Calculated properties

DFT (r2SCAN) run on Pb2B2S5 [P4_12_12] finished: ΔH_f = -0.60 eV atom⁻¹